DFT results

formula	space group	functional	remark	highest zone-center phonon frequency [cm⁻¹]
KO₂Tb	No. 166	HSE06	without LO-TO splitting	481